Calculated properties

Calculations on a film of CuTe(001) (Pmmn) on 4H SiC(10-10) with r2SCAN+rVV10 (remark: this method failed a lab check: work of separation) yield a W_sep of 0.63 J m-2.

Calculations on Pd(111)/NiSi2(111) with r2SCAN+rVV10 (remark: this method failed its lab check) yield a W_sep of 4.01 J m-2, a metal–substrate work of adhesion W_a (not exceeding 2σ_metal) of 3.78 J m-2 and an equilibrium wetting angle θ_eq of 0 deg.

With r2SCAN+rVV10, we obtain for Ag(111)/WB(110) a W_sep of 2.15 J m-2, a metal–substrate work of adhesion W_a (not exceeding 2σ_metal) of 2.15 J m-2, an equilibrium wetting angle θ_eq of 42 deg and an interfacial distance of 2.05 Å.

Calculations on CuZn(110) on SrMoO4(112) (scheelite structure) with r2SCAN+rVV10 (remark: this method failed a lab check: a work of adhesion's change between two substrates) yield a W_sep of 0.63 J m-2, a metal–substrate work of adhesion W_a (not exceeding 2σ_metal) of 0.63 J m-2 and an equilibrium wetting angle θ_eq of 128 deg.